- triclinic C15H17NO2S (P-1, no. 2): r2SCAN+rVV10 n(N 2p) per atom summed over filled states 3.9, occupied N 2p band center relative to the valence band maximum -5.27 eV, n(S 3p) per atom summed over filled states 1.5, occupied S 3p band center relative to the valence band maximum -7.53 eV
- monoclinic K2WBr4F2 (C2/m, no. 12): r2SCAN+U+rVV10 unsigned on-site spin magnetic moment (W, w/ SOC) 0.84 μB
- monoclinic HNO3 (P21/c, no. 14): HSE06 calculated smallest direct band-gap energy Eg,dir 5.97 eV, calculated band gap with SOC 5.95 eV
- BaSrAuSi3 (Fmmm): r2SCAN DOS(EF) (with SOC) 0.14 per eV per atom
- ScCrV2O6 (P1): r2SCAN+U electron effective mass mn* (density of states) 17 m₀, conduction-band effective DOS at 300 K 1.7e+21 per cm³, energy separation to the next conduction band of the same spin 0.01 eV, effective mass (holes) 32 m₀, hole density-of-states effective mass 24 m₀, valence-band effective DOS at 300 K 2.9e+21 per cm³
- Sc2ZnGa (P4/mmm): r2SCAN (remark: metallic, and in good metals electrons carry most of the heat) κe at 300 K (Wiedemann–Franz, PBEsol) 33 W/mK, B/G ratio 1.65, vl 5.49 km s⁻¹, shear wave velocity 3.18 km s⁻¹, Debye-averaged speed of sound 3.53 km s⁻¹, Debye temperature 397 K, theoretical minimum κL 0.94 W/mK
- YSnF7 (P21/c): r2SCAN elastic modulus c44 63.2 GPa, elastic modulus c55 50.3 GPa, elastic modulus c66 41.9 GPa, elastic modulus c15 20.5 GPa, elastic modulus c25 -19.4 GPa, elastic modulus c35 -0.5 GPa
- rhombohedral BaCeP2 (R-3m, no. 166): r2SCAN+rVV10 ⟨q_Bader⟩(Ba) 1.33 e, ⟨q_Bader⟩(Ce) 1.73 e, ⟨q_Bader⟩(P) -1.53 e
- hexagonal Zr6MnP2 (P-62m, no. 189): r2SCAN mean Zr Bader volume 17.0 Å³, mean Mn Bader volume 21.4 Å³, mean P Bader volume 23.9 Å³
- tetragonal Au2ZrGa (I4/mmm, no. 139): r2SCAN n(Ga 4p) per atom summed over filled states 2.5, Ga 4p-band center vs. EF (occupied states) -3.55 eV
- trigonal RhIrPd (P-3m1, no. 164): HSE06 calculated band gap 0.0 eV
- tetragonal Sc11Ge10 (I4/mmm, no. 139): r2SCAN NN Ge–Ge separation 2.52 angstrom, dNN(Sc–Ge) 2.59 angstrom
- tetragonal La2Pt3AgAl4 (P-4m2, no. 115): r2SCAN calculated band gap 0.0 eV
- monoclinic AgHg2Br6 (C2/c, no. 15): r2SCAN+rVV10 ⟨q_Bader⟩(Ag) 0.64 e, ⟨q_Bader⟩(Hg) 0.70 e, ⟨q_Bader⟩(Br) -0.34 e
- K2UTiS6 (Cm): r2SCAN volume 24 A^3/atom
- trigonal BaCaCu2Ga2 (P-3m1, no. 164): r2SCAN density of electronic states at εF 0.66 per eV per atom